PBEsol gives tetragonal AgCdBaGe₂ (No. 119) an electrical resistivity at 300 K of 22 μΩ cm.